First-principles data

(111) MgO/BeO superlattice in the rock-salt structure, space group P21/m, 4 then 2 cation planes repeated, stress-free, pseudocubic axes c ≥ b ≥ a | DFT-LDA (remark: the same calculation in r2SCAN+rVV10 missed its lab check) | polar soft-mode frequency ωSM along a: 447 cm⁻¹ | soft-mode frequency (E ∥ b): 447 cm⁻¹ | soft-mode wavenumber along c: 352 cm⁻¹ | proportion of the ionic dielectric response along a arising from the soft phonon: 0.14 | relative contribution of the soft mode to the lattice dielectric constant along b: 0.14 | proportion of the ionic dielectric response along c arising from the soft phonon: 0.36
NbSi2 [#180], freestanding 0.43-nm-thick (10-11)-oriented thin film, 11-atomic-layer slab with two Si-terminated surfaces, each cleaved 0.67 Å above the underlying Si layer | r²SCAN (remark: the relaxation wasn't fully converged; magnetic here, unlike the bulk, perhaps spuriously; functionals differ widely on its moments) | largest atomic moment, m_max: 0.52 μ_B | lowest signed atom-resolved magnetic moment (positive along the largest moment): -0.01 μ_B | sum of local magnetic moments per 11-atom cell: 0.72 μ_B
CH3C(O)CHC(CH2)O* on Al/Cu-terminated θ-CuAl2(101) | rev-vdW-DF2 | minimum bond length from adsorbed-species carbon to surface aluminum: 2.16 Å | minimum bond length from adsorbed-species oxygen to surface aluminum: 1.82 Å | minimum bond length from adsorbed-species carbon to surface copper: 2.27 Å | largest C-C bond length inside the adsorbate: 1.50 Å | longest C-O bond length in the adsorbate: 1.34 Å
Zn monomer on monolayer MoTe2 | r²SCAN+rVV10 (remark: this method missed its lab check on metal adatoms) | adsorption energy relative to the free atom (negative = bound): -0.210 eV
gaseous CF3NO, name: trifluoronitrosomethane | binary-encounter-Bethe (BEB) theory on G0W0 levels//ωB97X-D3(BJ) (remark: this method missed its lab check) | maximum total electron-impact ionization cross section: 7.76 Å²
reaction ZrCp2Cl2* + H* → ZrCpCl2* + CpH* on Si-terminated ZrSi2(021) (axes c < a < b) | harmonic transition-state theory on r²SCAN+rVV10//rev-vdW-DF2 (remark: the same calculation in rev-vdW-DF2 missed its lab check on barriers; the barrier may be far too high, as the path may not begin at the reactant's lowest pose; DFT didn't follow the whole path) | log10(kf/s⁻¹) at 200 °C, per site at unit coverages: -3.7 | log10(kf/s⁻¹) at 300 °C, per site at unit coverages: -0.7 | log10(kf/s⁻¹) at 400 °C, per site at unit coverages: 1.4 | log10 of the reverse reaction rate per site in s⁻¹ at unit coverages and 300 °C: -7.9
Si solute at the Ir(111)∥bcc-Ta(110) CSL interface, area per solute 0.77 nm², surface cell ratio 6:5, relative rotation 19.5°, residual Ta strain 0.8% / -1.3% | r²SCAN (remark: this method missed its lab check; an idealized interface, with no sites tried inside the Ta; the conductor would break within itself first) | solute-induced change in the work of separation per solute atom in the Rice-Wang model, solute on the Ir side after fracture (negative = embrittling): -0.67 eV | change in ideal work of separation per area, solute remaining on the Ir surface: -0.14 J/m2
Pca2₁ ZrO2 with 6.25% Er on cation sites, compensated by vacancies on 1.56% of O sites, ε = +2% (biaxial), (111) film, Zr30Er2O63 SQS supercell, uniform P reversal along the tetragonal-mediated path | r²SCAN (remark: the same calculation in r2SCAN+rVV10 missed its lab check; real films switch at far lower fields) | Ec,int from the path's maximum slope, forward direction: 6.7 MV/cm | intrinsic coercive field from the maximum slope of the switching path, backward: 3.9 MV/cm